Simulation summary

Calculations on S in an interstitial position in orthorhombic TiSi2 (Fddd) (most stable site, S taken from S2 gas) with PBEsol on rescaled r2SCAN geometries (remark: not checked against measurements; the lowest interstitial has a host atom off its site, which may take a high barrier to reach) yield a solution energy without ZPE correction of 1.49 eV and a dissolution energy with r2SCAN zero-point correction of 1.51 eV.